Simulation summary

Hf3NbRu2Zn2 [I4mm, tetragonal] by PET-OMAD-S (machine-learned potential) => bulk modulus 152 GPa
Mg3Ca [Pm-3m] by PET-OMat-S (machine-learned potential) => lowest optical phonon at the zone centre (negative if imaginary) 139.6 cm⁻¹
LaZrPO6 [P312, trigonal] by r2SCAN+D3(BJ)-ATM => volume 12.7 Å³/atom
Cs3TeO4F [P-43m, cubic], (111) biaxial strain, ε = +3% by r2SCAN => volume 27.2 Å³/atom
CaZrPbO5 [P-1, triclinic] by rev-vdW-DF2 => calculated band gap 1.53 eV
CuAgS2C2O6F6 [R3, rhombohedral] by r2SCAN+rVV10 => electron effective mass 1.06 m_e
Ca2IrInN [P4/mmm, tetragonal] by PBEsol => volume 19.4 Å³/atom
Mn4Pd4BiSb3 [P-43m, cubic] by TM (remark: doubtful) => density of states within about 0.4 eV of the Fermi level 0.291 states/eV per atom
SrSnO3 [Cmcm] by PBEsol => shear modulus (Hill average) 73.95 GPa, Young's modulus (Hill average) 187.8 GPa, Poisson's ratio (Hill average) 0.270, longitudinal speed of sound in a polycrystal 6.060 km/s, transverse speed of sound in a polycrystal 3.402 km/s
VSn2S3Se3 [R3], +2.4% biaxial strain in the (0001) plane by rev-vdW-DF2 => lowest optical phonon at the zone centre (negative if imaginary) 50.82 cm⁻¹
ScPtPd2 [P4/mmm, tetragonal], under an applied pressure of 5 GPa by HSE06 => calculated band gap 0.00 eV
Fr2KBiH2F4 [I4/mmm, tetragonal] by r2SCAN+D3(BJ) => electron effective mass 0.74 m_e
ordered Rb0.5Li0.5Cl [P4/nmm, tetragonal], uniaxially strained by +2.4% along [001] by DD-r2SCANH+SOC => calculated smallest direct gap 8.605 eV
LaAgIn5 [P4/mmm, tetragonal] by PBEsol => bulk modulus 60 GPa
Sc3As2S [Immm, orthorhombic], under an applied pressure of 5 GPa by PET-MAD-S 1.6 (machine-learned potential) (remark: without LO-TO splitting) => highest zone-center phonon 292 cm-1
AlIn3S4Se2 [Cm] by r2SCAN => volume 29.5 Å³/atom